Q: What does rev-vdW-DF2 give for orthorhombic In4AuAs5 (space group Imm2)?
A: The near-Fermi-level density of states (DOS, window half-width ≈ 0.4 eV) is 0.416 states/eV per atom.

Q: What does r2SCAN meta-GGA give for KLaPbF6 (space group P3)?
A: The atomic volume is 16 Å³/atom.

Q: What does DFT (PBEsol) give for tetragonal CdHg2Zn2Se5 (space group I-4m2) (-2% biaxial strain in the (001) plane) (remark: without LO-TO splitting)?
A: The highest Γ-point phonon frequency is 219 cm^-1.

Q: What does r2SCAN meta-GGA give for orthorhombic Ga4AlP4As (space group Imm2) (-0.8% biaxial strain in the (010) plane)?
A: The static relative permittivity is 11.